Computed values

formula; symmetry; functional; result
La3TlC; Pm-3m; r2SCAN; "band center ε_6p − E_F of occupied Tl states -0.81 eV; occupation n_2p per C atom 3.1; band center ε_2p − E_F of occupied C states -1.66 eV"
Ni2Pt7; P-31m; r2SCAN; "density of states at the Fermi level with spin-orbit coupling 0.72 per eV per atom; cohesive energy including spin-orbit coupling 5.10 eV per atom"
BaMg7Al5; Imm2; r2SCAN; "colour parameter L* 90; colour parameter a* 0.00; CIELAB b* 0.00; CIE 1976 a,b chroma 0.00"
cupric selenite; P21/c; r2SCAN+rVV10 shifted to the HSE06 gap; "RI (long-wavelength limit) 1.99; ε_∞ 3.95; n(589 nm) 2.05; Δn(λ → ∞) 0.233; birefringence (λ = 589 nm) 0.274; Abbe number V_d 18"